Computed values

1. PtSeBr (C2/m): r²SCAN+rVV10 ⟨dNN⟩ (Pt site, 4-fold coordination) 2.447 Å